According to binary-encounter-Bethe (BEB) theory on Hartree-Fock orbitals with an ωB97M-V threshold, gaseous SiCl2(PH3) (name: dichloro(phosphine)silicon) (remark: not checked against measurements) has an ionization rate constant Kiz for Maxwellian electrons at Te = 2 eV of 5.8e-16 m³/s, an ionization rate constant Kiz for Maxwellian electrons at Te = 3 eV of 4e-15 m³/s, an ionization rate constant Kiz for Maxwellian electrons at Te = 5 eV of 2.4e-14 m³/s and an ionization rate constant Kiz for Maxwellian electrons at Te = 10 eV of 1.1e-13 m³/s.

At the binary-encounter-Bethe (BEB) theory on Hartree-Fock orbitals with an ωB97M-V threshold level, gaseous WCp(NO) (name: (cyclopentadienyl)(nitrosyl)tungsten) (remark: not checked against measurements; its ionization threshold is unsure; Hartree-Fock's electronic state may differ from DFT's; a ground state's spin is unsure; spin-contaminated) shows an ionization rate constant Kiz for Maxwellian electrons at Te = 2 eV of 1e-15 m³/s, an ionization rate constant Kiz for Maxwellian electrons at Te = 3 eV of 5.7e-15 m³/s, an ionization rate constant Kiz for Maxwellian electrons at Te = 5 eV of 2.9e-14 m³/s and an ionization rate constant Kiz for Maxwellian electrons at Te = 10 eV of 1.3e-13 m³/s.

According to binary-encounter-Bethe (BEB) theory on Hartree-Fock orbitals with an ωB97M-V threshold, gaseous SiMe2F (name: fluorodimethylsilicon) (remark: not checked against measurements) has an ionization rate constant Kiz for Maxwellian electrons at Te = 2 eV of 3.7e-16 m³/s, an ionization rate constant Kiz for Maxwellian electrons at Te = 3 eV of 2.2e-15 m³/s, an ionization rate constant Kiz for Maxwellian electrons at Te = 5 eV of 1.3e-14 m³/s and an ionization rate constant Kiz for Maxwellian electrons at Te = 10 eV of 6.4e-14 m³/s.

According to binary-encounter-Bethe (BEB) theory on Hartree-Fock orbitals with an ωB97M-V threshold, gaseous SiHF (name: fluorosilylene) (remark: not checked against measurements) has an ionization rate constant Kiz for Maxwellian electrons at Te = 2 eV of 2e-16 m³/s, an ionization rate constant Kiz for Maxwellian electrons at Te = 3 eV of 1.4e-15 m³/s, an ionization rate constant Kiz for Maxwellian electrons at Te = 5 eV of 7.6e-15 m³/s and an ionization rate constant Kiz for Maxwellian electrons at Te = 10 eV of 3.5e-14 m³/s.

At the binary-encounter-Bethe (BEB) theory on Hartree-Fock orbitals with an ωB97M-V threshold level, gaseous 1,3-C4H6 (name: 1,3-butadiene) (remark: not checked against measurements) shows an ionization rate constant Kiz for Maxwellian electrons at Te = 2 eV of 3e-16 m³/s, an ionization rate constant Kiz for Maxwellian electrons at Te = 3 eV of 2.1e-15 m³/s, an ionization rate constant Kiz for Maxwellian electrons at Te = 5 eV of 1.3e-14 m³/s and an ionization rate constant Kiz for Maxwellian electrons at Te = 10 eV of 6.5e-14 m³/s.

According to binary-encounter-Bethe (BEB) theory on Hartree-Fock orbitals with an ωB97M-V threshold, gaseous PbH (name: lead monohydride) (remark: not checked against measurements; too low, as an outer core shell is left out) has an ionization rate constant Kiz for Maxwellian electrons at Te = 2 eV of 1e-15 m³/s, an ionization rate constant Kiz for Maxwellian electrons at Te = 3 eV of 4.9e-15 m³/s, an ionization rate constant Kiz for Maxwellian electrons at Te = 5 eV of 2e-14 m³/s and an ionization rate constant Kiz for Maxwellian electrons at Te = 10 eV of 6.6e-14 m³/s.

At the binary-encounter-Bethe (BEB) theory on Hartree-Fock orbitals with an ωB97M-V threshold level, gaseous GaMeBr (name: bromo(methyl)gallium) (remark: not checked against measurements) shows an ionization rate constant Kiz for Maxwellian electrons at Te = 2 eV of 4.8e-16 m³/s, an ionization rate constant Kiz for Maxwellian electrons at Te = 3 eV of 3.2e-15 m³/s, an ionization rate constant Kiz for Maxwellian electrons at Te = 5 eV of 1.8e-14 m³/s and an ionization rate constant Kiz for Maxwellian electrons at Te = 10 eV of 8.2e-14 m³/s.

At the binary-encounter-Bethe (BEB) theory on Hartree-Fock orbitals with an ωB97M-V threshold level, gaseous Ni(OMe)2 (name: dimethoxonickel) (remark: not checked against measurements; its ionization threshold is unsure; Hartree-Fock's electronic state may differ from DFT's) shows an ionization rate constant Kiz for Maxwellian electrons at Te = 2 eV of 1.7e-16 m³/s, an ionization rate constant Kiz for Maxwellian electrons at Te = 3 eV of 1.6e-15 m³/s, an ionization rate constant Kiz for Maxwellian electrons at Te = 5 eV of 1.1e-14 m³/s and an ionization rate constant Kiz for Maxwellian electrons at Te = 10 eV of 6.5e-14 m³/s.

At the binary-encounter-Bethe (BEB) theory on Hartree-Fock orbitals with an ωB97M-V threshold level, gaseous SiMe3(OAc) (name: (acetato)trimethylsilane) (remark: not checked against measurements) shows an ionization rate constant Kiz for Maxwellian electrons at Te = 2 eV of 2.8e-16 m³/s, an ionization rate constant Kiz for Maxwellian electrons at Te = 3 eV of 2.6e-15 m³/s, an ionization rate constant Kiz for Maxwellian electrons at Te = 5 eV of 1.9e-14 m³/s and an ionization rate constant Kiz for Maxwellian electrons at Te = 10 eV of 1.1e-13 m³/s.

At the binary-encounter-Bethe (BEB) theory on Hartree-Fock orbitals with an ωB97M-V threshold level, gaseous FeCl2 (name: iron dichloride) (remark: not checked against measurements; Hartree-Fock's electronic state may differ from DFT's) shows an ionization rate constant Kiz for Maxwellian electrons at Te = 2 eV of 1.8e-16 m³/s, an ionization rate constant Kiz for Maxwellian electrons at Te = 3 eV of 1.8e-15 m³/s, an ionization rate constant Kiz for Maxwellian electrons at Te = 5 eV of 1.3e-14 m³/s and an ionization rate constant Kiz for Maxwellian electrons at Te = 10 eV of 6.7e-14 m³/s.

At the binary-encounter-Bethe (BEB) theory on Hartree-Fock orbitals with an ωB97M-V threshold level, gaseous Ni(C2H4)(CO)2 (name: dicarbonyl(ethylene)nickel) (remark: not checked against measurements; its ionization threshold is unsure; Hartree-Fock's electronic state may differ from DFT's) shows an ionization rate constant Kiz for Maxwellian electrons at Te = 2 eV of 2.9e-16 m³/s, an ionization rate constant Kiz for Maxwellian electrons at Te = 3 eV of 2e-15 m³/s, an ionization rate constant Kiz for Maxwellian electrons at Te = 5 eV of 1.2e-14 m³/s and an ionization rate constant Kiz for Maxwellian electrons at Te = 10 eV of 7e-14 m³/s.

At the binary-encounter-Bethe (BEB) theory on Hartree-Fock orbitals with an ωB97M-V threshold level, gaseous B(OH)3 (name: trihydroxyborane) (remark: not checked against measurements) shows an ionization rate constant Kiz for Maxwellian electrons at Te = 2 eV of 4.6e-17 m³/s, an ionization rate constant Kiz for Maxwellian electrons at Te = 3 eV of 5.5e-16 m³/s, an ionization rate constant Kiz for Maxwellian electrons at Te = 5 eV of 5e-15 m³/s and an ionization rate constant Kiz for Maxwellian electrons at Te = 10 eV of 3.4e-14 m³/s.

At the binary-encounter-Bethe (BEB) theory on Hartree-Fock orbitals with an ωB97M-V threshold level, gaseous BH2(OEt) (name: ethoxyborane) (remark: not checked against measurements) shows an ionization rate constant Kiz for Maxwellian electrons at Te = 2 eV of 9.5e-17 m³/s, an ionization rate constant Kiz for Maxwellian electrons at Te = 3 eV of 1e-15 m³/s, an ionization rate constant Kiz for Maxwellian electrons at Te = 5 eV of 8.5e-15 m³/s and an ionization rate constant Kiz for Maxwellian electrons at Te = 10 eV of 5.3e-14 m³/s.

According to binary-encounter-Bethe (BEB) theory on Hartree-Fock orbitals with an ωB97M-V threshold, gaseous CuCl(OH2) (name: aquachlorocopper) (remark: not checked against measurements; its ionization threshold is unsure; Hartree-Fock's electronic state may differ from DFT's) has an ionization rate constant Kiz for Maxwellian electrons at Te = 2 eV of 4.1e-16 m³/s, an ionization rate constant Kiz for Maxwellian electrons at Te = 3 eV of 2.7e-15 m³/s, an ionization rate constant Kiz for Maxwellian electrons at Te = 5 eV of 1.4e-14 m³/s and an ionization rate constant Kiz for Maxwellian electrons at Te = 10 eV of 6.5e-14 m³/s.

According to binary-encounter-Bethe (BEB) theory on Hartree-Fock orbitals with an ωB97M-V threshold, gaseous HfCl3(NHMe) (name: trichloro(methylamido)hafnium) (remark: not checked against measurements; Hartree-Fock's electronic state may differ from DFT's) has an ionization rate constant Kiz for Maxwellian electrons at Te = 2 eV of 2.8e-16 m³/s, an ionization rate constant Kiz for Maxwellian electrons at Te = 3 eV of 2.7e-15 m³/s, an ionization rate constant Kiz for Maxwellian electrons at Te = 5 eV of 2.1e-14 m³/s and an ionization rate constant Kiz for Maxwellian electrons at Te = 10 eV of 1.2e-13 m³/s.

At the binary-encounter-Bethe (BEB) theory on Hartree-Fock orbitals with an ωB97M-V threshold level, gaseous Ga(EtCp)Me2 (name: (ethylcyclopentadienyl)dimethylgallium) (remark: not checked against measurements) shows an ionization rate constant Kiz for Maxwellian electrons at Te = 2 eV of 9.8e-16 m³/s, an ionization rate constant Kiz for Maxwellian electrons at Te = 3 eV of 6.3e-15 m³/s, an ionization rate constant Kiz for Maxwellian electrons at Te = 5 eV of 3.6e-14 m³/s and an ionization rate constant Kiz for Maxwellian electrons at Te = 10 eV of 1.8e-13 m³/s.